First-principles data

formula; system; functional; remark; energy barrier for interstitial fluorine migration parallel to [-101] [eV]; energy barrier for interstitial fluorine migration parallel to [1-21] [eV]
F diffusion along the Cu(111)/N-terminated WC-type TaN(0001) coincidence interface; commensurate 4:3 interface supercell, rotated 30°, TaN strained -0.6%/-0.6%; RPBE; "the same calculation in r2SCAN missed its lab check; an idealized interface; some host atoms leave their sites in the lowest form"; 0.15; 0.15